First-principles data

Crystal  Space group  Method  Highest phonon energy [meV]
InTi3Se6  R-3  r2SCAN  41